DFT results

| Formula | Space group | Method | Formation energy from the elements [eV/atom] |
|---|---|---|---|
| Hf2N2Se | Immm | r2SCAN meta-GGA | -1.86 |
| tetragonal La3AgN3 | P4/mmm, tetragonal | r2SCAN meta-GGA | -1.21 |